DFT (r2SCAN) predicts that Ar migration by the interstitial mechanism in zinc-blende GaAs (F-43m) (path: the lowest for long-range travel, charge 0) (remark: this method missed its lab check) has a migration barrier at a hydrostatic volume change of -1.5% of 1.038 eV, a migration barrier at a hydrostatic volume change of +1.5% of 0.973 eV, a migration barrier at -2% biaxial strain in the (001) plane in the most favourable orientation of 1.033 eV, a migration barrier at +2% biaxial strain in the (001) plane in the most favourable orientation of 0.916 eV, a migration barrier at -1% strain under uniaxial stress along [110] in the most favourable orientation of 0.968 eV and a migration barrier at +1% strain under uniaxial stress along [110] in the most favourable orientation of 0.946 eV. DFT (r2SCAN) gives migration of the Cl(O)–V(O) pair in zircon (O4SiZr) (path: the lowest for long-range travel, charge +1) (remark: not checked against measurements) a migration barrier at a hydrostatic volume change of -1.5% of 4.089 eV, a migration barrier at a hydrostatic volume change of +1.5% of 4.087 eV, a migration barrier at -2% biaxial strain in the (001) plane of 4.097 eV, a migration barrier at +2% biaxial strain in the (001) plane of 3.937 eV, a migration barrier at -1% strain under uniaxial stress along [100] in the most favourable orientation of 4.097 eV and a migration barrier at +1% strain under uniaxial stress along [100] in the most favourable orientation of 4.057 eV. DFT (r2SCAN) gives sodium interstitial migration in zinc-blende SeZn (path: the lowest for long-range travel, charge +1) (remark: not checked against measurements) a migration barrier at a hydrostatic volume change of -1.5% of 0.973 eV, a migration barrier at a hydrostatic volume change of +1.5% of 0.896 eV, a migration barrier at -2% biaxial strain in the (001) plane in the most favourable orientation of 0.970 eV, a migration barrier at +2% biaxial strain in the (001) plane in the most favourable orientation of 0.884 eV, a migration barrier at -1% strain under uniaxial stress along [110] in the most favourable orientation of 0.921 eV and a migration barrier at +1% strain under uniaxial stress along [110] in the most favourable orientation of 0.900 eV.